Computed values

When an O atom (of a hydroxyl; neighbours Zn at 1.93 Å (which has 4 O), Zn at 2.01 Å (4 O); H at 0.970 Å; 0.97 Å from the defect) at interstitial H (charge +1; as a hydroxyl; nearest metals Zn at 2.5 Å, Zn at 2.7 Å, Zn at 2.8 Å, Ga at 2.8 Å and Ga at 3.1 Å) in amorphous GaZnO_x (Ga/Zn = 1/2) (convolved with a 1 eV broadening function, energies calibrated on the observed peak of ZnO) is calculated with LAK with a full core hole on r²SCAN geometries (remark: such values missed their lab check; a learned potential made the glass; includes a lasting rearrangement of the glass), the O K-edge absorption onset at a cross section of 0.25 Mb is 533.34 eV, the O K-edge XAS centroid (528–548 eV) is 539.33 eV, the X-ray absorption peak energy E_p (O K edge, 1st of 2 peaks) is 537.5 eV and the E_peak (O K-edge XAS, 2nd of 2 peaks) is 544.5 eV.
When an O atom (neighbours Ga at 1.81 Å (which has 4 O), Ga at 1.87 Å (4 O), In at 2.20 Å (6 O)) in amorphous In-Ga oxide (In:Ga = 1:2) (defect-free, quenched sample 6, 1 eV broadening, energy scale calibrated to ZnO's measured peak) is calculated with r²SCAN with half a core hole (remark: such values missed their lab check; a learned potential made the glass), the O K-edge absorption onset at a cross section of 0.25 Mb is 532.67 eV, the O K-edge XAS centroid (528–548 eV) is 538.79 eV and the energy position E_max of the only O K-edge XAS maximum is 536.1 eV.
We ran LAK with a full core hole on r²SCAN geometries on an O atom (neighbours Zn at 1.96 Å (which has 4 O), Zn at 2.09 Å (4 O), In at 2.19 Å (6 O), In at 2.21 Å (6 O)) in amorphous InZnO_x (In/Zn = 1/2) (defect-free quenched configuration #3, spectral broadening 1 eV, measured ZnO peak used as the energy calibration standard) (remark: such values missed their lab check; a learned potential made the glass) and found that its O K-edge absorption onset at a cross section of 0.25 Mb is 531.84 eV, its O K-edge XAS centroid (528–548 eV) is 538.42 eV, its X-ray absorption peak energy E_p (O K edge, 1st of 2 peaks) is 534.0 eV and its E_peak (O K-edge XAS, 2nd of 2 peaks) is 537.2 eV.
We ran LAK with a full core hole on r²SCAN geometries on an O atom (of a hydroxyl; neighbours In at 2.25 Å (which has 5 O), In at 2.29 Å (6 O), In at 2.32 Å (6 O); H at 0.971 Å; 0.97 Å from the defect) at interstitial H (charge +1; as a hydroxyl; nearest metals Zn at 2.4 Å, In at 2.6 Å, Zn at 2.8 Å, In at 2.9 Å and In at 2.9 Å) in amorphous In-Zn oxide (In:Zn = 2:1) (1 eV broadening, energy scale calibrated to ZnO's measured peak) (remark: such values missed their lab check; a learned potential made the glass) and found that its O K-edge absorption onset at a cross section of 0.25 Mb is 533.42 eV, its O K-edge XAS centroid (528–548 eV) is 539.15 eV, its X-ray absorption peak energy E_p (O K edge, 1st of 3 peaks) is 535.2 eV, its E_peak (O K-edge XAS, 2nd of 3 peaks) is 538.2 eV and its E_peak (O K-edge absorption, peak 3 of 3) is 544.1 eV.
When an O atom (neighbours In at 2.11 Å (which has 5 O), In at 2.12 Å (5 O), In at 2.23 Å (6 O), In at 2.27 Å (6 O); 3.8 Å from the defect) at an O vacancy (charge +2; the missing O was bonded to 3 In; nearest metals In at 1.9 Å, In at 2.1 Å, In at 3.0 Å, In at 3.6 Å and In at 3.7 Å) in amorphous InZnO_x (In/Zn = 5/1) (convolved with a 1 eV broadening function, energies calibrated on the observed peak of ZnO) is calculated with LAK with a full core hole on r²SCAN geometries (remark: such values missed their lab check; a learned potential made the glass; includes a lasting rearrangement of the glass), the O K-edge absorption onset at a cross section of 0.25 Mb is 531.29 eV, the O K-edge XAS centroid (528–548 eV) is 538.45 eV, the X-ray absorption peak energy E_p (O K edge, 1st of 3 peaks) is 532.8 eV, the E_peak (O K-edge XAS, 2nd of 3 peaks) is 537.2 eV and the E_peak (O K-edge absorption, peak 3 of 3) is 542.8 eV.
We ran LAK with a full core hole on r²SCAN geometries on an O atom (neighbours Zn at 1.93 Å (which has 4 O), Zn at 1.96 Å (4 O), Zn at 2.00 Å (4 O), In at 2.15 Å (5 O)) in amorphous InZnO_x (In/Zn = 1/5) (defect-free quenched configuration #3, spectral broadening 1 eV, measured ZnO peak used as the energy calibration standard) (remark: such values missed their lab check; a learned potential made the glass) and found that its O K-edge absorption onset at a cross section of 0.25 Mb is 532.00 eV, its O K-edge XAS centroid (528–548 eV) is 538.62 eV, its X-ray absorption peak energy E_p (O K edge, 1st of 5 peaks) is 533.7 eV, its E_peak (O K-edge XAS, 2nd of 5 peaks) is 535.6 eV, its E_peak (O K-edge absorption, peak 3 of 5) is 537.5 eV and its O K-edge XANES peak energy (peak 4 of 5) is 541.8 eV.
We ran r²SCAN with half a core hole on an O atom (neighbours Zn at 1.94 Å (which has 4 O), Ga at 2.01 Å (5 O), Zn at 2.12 Å (4 O), In at 2.33 Å (6 O); 3.14 Å from the defect) at an O vacancy (charge +2; the missing O was bonded to 2 Ga and 2 Zn; nearest metals Ga at 1.9 Å, Zn at 2.4 Å, Ga at 2.4 Å, Zn at 2.5 Å and Zn at 3.6 Å) in amorphous 2:1:3 indium-gallium-zinc oxide (convolved with a 1 eV broadening function, energies calibrated on the observed peak of ZnO) (remark: such values missed their lab check; a learned potential made the glass; includes a lasting rearrangement of the glass) and found that its O K-edge absorption onset at a cross section of 0.25 Mb is 531.74 eV, its O K-edge XAS centroid (528–548 eV) is 538.40 eV, its X-ray absorption peak energy E_p (O K edge, 1st of 3 peaks) is 533.9 eV, its E_peak (O K-edge XAS, 2nd of 3 peaks) is 539.2 eV and its E_peak (O K-edge absorption, peak 3 of 3) is 543.9 eV.
When an O atom (neighbours In at 2.06 Å (which has 5 O), In at 2.11 Å (5 O), In at 2.14 Å (6 O)) in amorphous InGaO_x (In/Ga = 1/1) (defect-free quenched configuration #8, spectral broadening 1 eV, measured ZnO peak used as the energy calibration standard) is calculated with r²SCAN with half a core hole (remark: such values missed their lab check; a learned potential made the glass), the O K-edge absorption onset at a cross section of 0.25 Mb is 531.20 eV, the O K-edge XAS centroid (528–548 eV) is 538.32 eV, the X-ray absorption peak energy E_p (O K edge, 1st of 2 peaks) is 533.1 eV and the E_peak (O K-edge XAS, 2nd of 2 peaks) is 537.7 eV.
We ran r²SCAN with a full core hole on an O atom (neighbours Ga at 1.91 Å (which has 5 O), Zn at 1.92 Å (4 O), In at 2.44 Å (6 O)) in amorphous 1:4:1 indium-gallium-zinc oxide (defect-free quenched configuration #3, spectral broadening 1 eV, measured ZnO peak used as the energy calibration standard) (remark: such values missed their lab check; a learned potential made the glass) and found that its O K-edge absorption onset at a cross section of 0.25 Mb is 531.45 eV, its O K-edge XAS centroid (528–548 eV) is 538.55 eV, its X-ray absorption peak energy E_p (O K edge, 1st of 4 peaks) is 533.3 eV, its E_peak (O K-edge XAS, 2nd of 4 peaks) is 537.6 eV, its E_peak (O K-edge absorption, peak 3 of 4) is 540.4 eV and its O K-edge XANES peak energy (peak 4 of 4) is 544.2 eV.
When an O atom (of a hydroxyl; neighbours Zn at 1.96 Å (which has 4 O), Zn at 1.99 Å (4 O), In at 2.18 Å (4 O); H at 1.008 Å; 1.01 Å from the defect) at interstitial H (charge +1; as a hydroxyl; nearest metals Zn at 2.4 Å, Zn at 2.4 Å, In at 2.6 Å, Ga at 2.7 Å and In at 2.9 Å) in amorphous 5:1:6 indium-gallium-zinc oxide (convolved with a 1 eV broadening function, energies calibrated on the observed peak of ZnO) is calculated with r²SCAN with half a core hole (remark: such values missed their lab check; a learned potential made the glass), the O K-edge absorption onset at a cross section of 0.25 Mb is 533.85 eV, the O K-edge XAS centroid (528–548 eV) is 540.36 eV, the X-ray absorption peak energy E_p (O K edge, 1st of 2 peaks) is 538.5 eV and the E_peak (O K-edge XAS, 2nd of 2 peaks) is 541.5 eV.
When an O atom (neighbours Zn at 2.06 Å (which has 3 O), In at 2.12 Å (5 O), In at 2.17 Å (5 O), In at 2.33 Å (6 O); 2.72 Å from the defect) at an O vacancy (charge 0; the missing O was bonded to 1 In and 3 Zn; nearest metals Zn at 1.6 Å, Zn at 1.8 Å, Zn at 1.8 Å, In at 2.6 Å and Zn at 3.1 Å) in amorphous InZnO_x (In/Zn = 1/3) (convolved with a 1 eV broadening function, energies calibrated on the observed peak of ZnO) is calculated with r²SCAN with a full core hole (remark: such values missed their lab check; a learned potential made the glass), the O K-edge absorption onset at a cross section of 0.25 Mb is 531.22 eV, the O K-edge XAS centroid (528–548 eV) is 538.27 eV, the X-ray absorption peak energy E_p (O K edge, 1st of 3 peaks) is 532.9 eV, the E_peak (O K-edge XAS, 2nd of 3 peaks) is 535.9 eV and the E_peak (O K-edge absorption, peak 3 of 3) is 540.6 eV.
When an O atom (of a hydroxyl; neighbours Ga at 1.87 Å (which has 4 O), In at 2.16 Å (5 O); H at 1.006 Å; 1.01 Å from the defect) at interstitial H (charge +1; as a hydroxyl; nearest metals Ga at 2.5 Å, Zn at 2.6 Å, Ga at 2.7 Å, In at 2.7 Å and In at 2.8 Å) in amorphous 1:1:2 indium-gallium-zinc oxide (convolved with a 1 eV broadening function, energies calibrated on the observed peak of ZnO) is calculated with r²SCAN with a full core hole (remark: such values missed their lab check; a learned potential made the glass; includes a lasting rearrangement of the glass), the O K-edge absorption onset at a cross section of 0.25 Mb is 533.24 eV, the O K-edge XAS centroid (528–548 eV) is 539.84 eV, the X-ray absorption peak energy E_p (O K edge, 1st of 2 peaks) is 536.7 eV and the E_peak (O K-edge XAS, 2nd of 2 peaks) is 540.1 eV.